Calculated properties

According to transition-state theory on r2SCAN+rVV10, the reaction [C7H17NO2Si]H* + MoO2Cl2 → [C7H17NO2Si]MoO2Cl* + HCl at a full inhibitor layer of (3-aminopropyl)triethoxysilane (bound by APTES + H* → SiC7H18NO2* + C2H6O; 1.4 per nm²), less one molecule per cell, on amorphous SiO2 surface with an OH density of 4.1 nm⁻² (1.45 nm² supercell, gas pressure 10 Pa) (remark: not checked against measurements; one patch of a glass that a learned potential made; the slab has a lower form; with estimated vibrations) has a Arrhenius activation energy of the reaction from the adsorbed state (400 °C) of 1.30 eV, a log10 of the prefactor of the reaction from the adsorbed state in s⁻¹ (400 °C) of 14.0, a log10 of the rate constant of the reaction from the adsorbed state in s⁻¹ (400 °C) of 4.2, a log10 of the reverse rate constant in s⁻¹ (400 °C) of 12.1, a Arrhenius activation energy of desorption of the gaseous product (400 °C) of 0.25 eV and a log10 of the prefactor of desorption of the gaseous product in s⁻¹ (400 °C) of 15.0.